Simulation summary

orthorhombic NbWMo₂(100) slab (space group Immm, orthorhombic), t_film = 9.5 Å by r2SCAN+SOC => near-Fermi-level density of states (DOS, window half-width ≈ 0.2 eV) 0.900 states/eV per atom
orthorhombic ZrAg₄(001) slab (space group Immm, orthorhombic), t_film = 21.8 Å by HISS => near-Fermi-level density of states (DOS, window half-width ≈ 0.2 eV) 0.369 states/eV per atom
Pd2Al (space group Pnma), (100) surface, 5.4 Å film by WC => near-Fermi-level density of states (DOS, window half-width ≈ 0.2 eV) 0.481 states/eV per atom
rhombohedral V₂CGe (space group R3m, rhombohedral) by vdW-DF2 => near-Fermi-level density of states (DOS, window half-width ≈ 0.2 eV) 0.689 states/eV per atom, average v_F 2.843 10⁵ m/s
TiTaC (space group P3m1) by r²SCAN => near-Fermi-level density of states (DOS, window half-width ≈ 0.2 eV) 0.893 states/eV per atom, average v_F 2.890 10⁵ m/s
tetragonal Ti₄TaN₄(100) slab (space group I4/m, tetragonal), t_film = 10.0 Å by WC => near-Fermi-level density of states (DOS, window half-width ≈ 0.2 eV) 0.531 states/eV per atom
hexagonal LaTaSi₃ (space group P6₃/mmc, hexagonal) by optB88-vdW => near-Fermi-level density of states (DOS, window half-width ≈ 0.2 eV) 0.421 states/eV per atom
tetragonal MgZr₂Mo(110) slab (space group P4/mmm, tetragonal), t_film = 7.2 Å by r²SCAN => near-Fermi-level density of states (DOS, window half-width ≈ 0.2 eV) 1.135 states/eV per atom
tetragonal V₄MoPt₅ (space group P4/mmm, tetragonal) by HSE => near-Fermi-level density of states (DOS, window half-width ≈ 0.2 eV) 0.474 states/eV per atom
Ti3GaN (space group P4/mbm), (100) surface, 11.3 Å film by GGA-PBEsol => near-Fermi-level density of states (DOS, window half-width ≈ 0.2 eV) 0.975 states/eV per atom
hexagonal TaCo₆Ge₆(10-11) slab (space group P6/mmm, hexagonal), t_film = 7.5 Å by GGA-PBEsol => near-Fermi-level density of states (DOS, window half-width ≈ 0.2 eV) 0.750 states/eV per atom
orthorhombic CuFe₂S₃(010) slab (space group Pnma, orthorhombic), t_film = 4.8 Å by GGA-PBEsol => near-Fermi-level density of states (DOS, window half-width ≈ 0.2 eV) 0.625 states/eV per atom